Calculated properties

We ran vdW-DF-C09 on P substituting for Ge (site 2 of 2) in R8 Ge in R-3 (1 in 32) (remark: doubtful: it includes the strain energy of another functional's geometry) and found that its substitutional energy is 0.2 eV. When a neutral carbon interstitial defect in fcc iridium in Fm-3m (27-atom cell, μ_i = μ_i(pure element)) is calculated with PBE (remark: doubtful: it includes the strain energy of another functional's geometry), the E_f is 3.3 eV. We ran PBEsol on Sn2Ni2CuAu3 in Amm2 and found that its lattice parameter a is 4.114 angstrom, its b is 5.666 angstrom and its unit-cell parameter c is 11.15 angstrom. When a (11-20) slab of Mo2Nb3Ta in P-3m1 (9.1 Å thick film) is calculated with PBE (remark: doubtful: it includes the strain energy of another functional's geometry), the surface energy is 2.4 J m-2. We ran PBEsol on neutral interstitial cesium in caesium hexachlorogermanate in Fm-3m (36-atom cell, μ_i = μ_i(pure element)) and found that its E_f is -0.2 eV. We ran SCAN on SnSiO4 in Pmmm and found that its average volume per atom is 10 Å³/atom. We ran PBEsol on Zn4Se2STe in Pm and found that its lattice parameter a is 6.938 angstrom, its b is 4.015 angstrom and its unit-cell parameter c is 6.942 angstrom. When neutral antisite ruthenium on the antimony sublattice in marcasite-type ruthenium diantimonide (24-atom host supercell) is calculated with PBE (remark: doubtful: the moment doesn't fit the electron count, so bands are partly filled on this k-mesh), the net μ_spin per cell is 1.109 μB and the largest local magnetic moment (spin contribution) is 0.730 μB. We ran LDA on Mo2CB in R-3m and found that its lattice parameter a is 3.105 angstrom and its unit-cell parameter c is 15.06 angstrom. When InCuPt2 in P4/mmm is calculated with LDA, the N(E) within ~0.4 eV of E_F is 0.282 states/eV per atom. We ran PBE on a sheet of ZnSn3O4 (remark: doubtful) and found that its valence band maximum below the vacuum level is 4.9 eV. When yttrium on the strontium site in NbTiSr2O6 in I4/m (Y doping level: 12.5%) is calculated with PBE, the N(E) within ~0.4 eV of E_F is 0.256 states/eV per atom. We ran MACE-MPA-0 (machine-learned potential) on a neutral Ba vacancy in BaCd2P2 in P-3m1 (30-atom cell, from the pure elements) and found that its E_f is 3.4 eV. We ran r2SCAN on a (001) slab of WTi in P21/m (10.3 Å thick film) and found that its calculated band gap E_g is 0.0 eV. When Cd3SSeTe in Imm2 is calculated with PBE, the reciprocal of the direction-averaged inverse hole effective mass is 0.158 m0, the Voigt–Reuss–Hill shear modulus is 15.16 GPa and the aggregate Young's modulus Y (VRH) is 40.82 GPa. When the (110) surface of B2 CoAl in Pm-3m (3.9 Å film) is calculated with LDA, the mean nearest-neighbour (NN) spacing is 2.427 angstrom, the slab thickness between the outermost nuclei is 2.289 angstrom and the minimum atomic pair distance r_min is 2.427 angstrom.